Crystal & Space group & Case & Theory & Remark & Result & measured \\
\hline
ordered Ba₀.₂₅Ca₀.₇₅Se & P4/mmm, tetragonal & - & PBEsol & - & theoretical energy band gap 1.77 eV & - \\
Te₂Se & R3m, rhombohedral & two-dimensional structure, 2-layer slab & HSEsol & doubtful & EA 5.36 eV & - \\
Ti₃Pt₅ & P4/mmm, tetragonal & - & PBEsol & - & formation energy -0.90 eV atom⁻¹ & - \\
beta-GaTe & - & Ag_Te, on 1 of 16 sublattice sites & LDA & doubtful: it includes the strain energy of another functional's geometry & energy of substitution 2.33 eV & - \\
Zr₆TiBi₂ & P31m, trigonal & neutral Zr_Bi, 27-site supercell & SCAN & - & DOS near E_F (about ±0.4 eV) 0.832 states/eV per atom & - \\
CdZn₄Se₂Te₃ & R3m, rhombohedral & (112̄0) surface, 6.3 Å thick & HISS & - & theoretical minimum direct energy gap 2.911 eV & - \\
MgLu2Ge2 & P4/mbm & - & LDA & - & DOS near E_F (about ±0.2 eV) 0.283 states/eV per atom & - \\
Au₅AgGa₂ & I4/mcm, tetragonal & neutral V_Ga, 32-site supercell & r2SCAN & - & mean outward relaxation of the nearest neighbours around the defect -0.211 Å; largest displacement magnitude among host-lattice atoms 1.027 Å & - \\
Pb2FeTaO6 & I4/m & - & HSE06 & not the ground state & formation energy -1.89 eV atom⁻¹ & - \\
La₂AgSi & - & thin film exposing the (010) face, thickness: approx. 9 Å, indexing: ordered cell, substitution: Li for outermost Ag & vdW-DF3-opt1 & - & DOS near E_F (about ±0.2 eV) 0.952 states/eV per atom & - \\
IrTe₅ & - & thin film exposing the (010) face, thickness ≈ 8 Å & LDA & - & workfunction 5.04 eV & - \\
delafossite AgInO₂ & R3̄m, rhombohedral & Se_Ag, on 1 of 16 sublattice sites & PBEsol & - & energy of substitution 0.54 eV & - \\
MnNb2S6 & - & neutral S vacancy (site 2 of 3) in a sheet, 27-atom cell & HSE06 & not the ground state & total magnetic moment per cell 9.96 Bohr magnetons; largest local magnetic moment (spin contribution) 3.822 Bohr magnetons & - \\
LaPd₂Al₃ & P6/mmm, hexagonal & neutral V_Al, 36-atom cell, chemical potentials of the pure elements & r2SCAN & - & E_form 2.11 eV & - \\
HfTa₂WSi₂ & Fmm2, orthorhombic & Ge_Si, on 1 of 12 sublattice sites & r2SCAN+SOC & doubtful: it includes the strain energy of another functional's geometry & energy of substitution 0.80 eV & - \\
LiCu2TaSe4 & P-42m & - & sX-LDA & - & theoretical maximum bandgap in the neighbourhood of the Fermi energy 2.130 eV; theoretical E_gap (HOMO-LUMO) 2.130 eV & - \\
CeRuSn & C2/m & (001) surface, 14.4 Å film & r2SCAN & - & average nearest-neighbor distance 2.382 Å; slab thickness d between the centres of the outermost atoms 12.70 Å; smallest interatomic separation 2.139 Å & - \\
Cu11Sb3 & Pm & neutral Cu vacancy (site 4 of 11), 28-atom cell, Cu-rich & MACE-MPA-0 (machine-learned potential) & - & E_form 0.24 eV & - \\
Rh₂Pt₃ & I4/mmm, tetragonal & (1 1 0) surface, 3.9 Å thick & BEEF-vdW & - & workfunction 5.80 eV & - \\
GaSn₂As & I4̄2d, tetragonal & - & r2SCAN & - & bulk modulus 51 GPa & - \\
BeZn₂Te₃ & P3m1, trigonal & - & HSE06 & - & theoretical energy band gap 2.68 eV & - \\
ScGe₂ & Cmcm, orthorhombic & (1 0 0) surface, 5.8 Å thick & optB86b-vdW & - & DOS near E_F (about ±0.2 eV) 0.797 states/eV per atom & - \\
Mg₂GeSe₄ & I4̄2m, tetragonal & - & PBEsol & - & lowest ω_opt(Γ) (< 0 if imaginary) 59.89 cm⁻¹; direction-averaged optical dielectric constant 5.642; orientationally averaged refractive index in the long-wavelength limit 2.375; birefringence (n_e − n_o) 0.024 & - \\
WAl₁₂ & Im3̄, cubic & Si_Al, on 1 of 24 sublattice sites & PBEsol & doubtful & energy of substitution 0.05 eV & - \\
LaCoBN & P4/nmm & - & HSEsol+SOC & - & theoretical energy band gap 0.00 eV & - \\
Sr₆TiO₈ & Fm3̄m, cubic & K_Sr, on 1 of 12 sublattice sites & PBEsol & doubtful & total magnetic moment per cell 0.998 Bohr magnetons & - \\
CuInS₂ & Pnma, orthorhombic & - & N12 & - & theoretical energy band gap 0.50 eV & CuInS2 (I-42d): band gap 1.53 eV (bulk) \\
Ti2VC3 & I4/mmm & (100) surface, 7.5 Å film & PBEsol+DMFT & - & largest local d moment surviving at long times in the paramagnet 0.129 Bohr magnetons; largest instantaneous d-shell magnetic moment 1.748 Bohr magnetons; ratio of the quasiparticle effective mass to the band mass 1.113 & - \\
Zr₂Pt₃Se₁₀ & P3̄m1, trigonal & neutral V_Zr, 45-atom cell, chemical potentials of the pure elements & PET-MAD-S 1.6 (machine-learned potential) & doubtful: it includes the strain energy of another functional's geometry & E_form 7.56 eV & - \\
CaCuF₅ & P1̄, triclinic & Na_Ca, on 1 of 4 sublattice sites & HSE03 & not the ground state & largest local magnetic moment (spin contribution) 1.284 Bohr magnetons & - \\
NdRu2Si2 & I4/mmm & - & HSE06 & - & DOS near E_F (about ±0.4 eV) 0.368 states/eV per atom; spin polarization around the Fermi energy -2.78 %; largest local magnetic moment (spin contribution) 3.041 Bohr magnetons & ordered moment 3.23 μB (for Nd) \\
CdZn5Se3Te3 & Cm & - & LDA & - & theoretical maximum bandgap in the neighbourhood of the Fermi energy 0.852 eV; theoretical E_gap (HOMO-LUMO) 0.852 eV & - \\